First-principles data

Q: What does r2SCAN+rVV10 give for Mg-doped m-Hf0.5Zr0.5O2 (P21/c), 3.12 cat% Mg, with 1.56% compensating O vacancies (clamped to the polar phase's (001) plane at -2% biaxial strain, in its own lowest orientation, one quasi-random Zr16Hf15MgO63 cell)?
A: The mean Born charge of magnesium is 2.26 e, the mean Born charge of hafnium is 5.15 e, the mean Born charge of zirconium is 5.24 e and the mean Born charge of oxygen is -2.59 e.

Task: estimate the r2SCAN+rVV10 result for polar orthorhombic HfO2 (space group 29) with cation-site Mg at 3.12% and compensating O vacancies on 1.56% of the O sublattice ((111) film at 0% biaxial strain, one quasi-random Hf31MgO63 cell).
Answer: mean Born charge of magnesium 2.26 e, mean Born charge of hafnium 5.17 e and mean Born charge of oxygen -2.58 e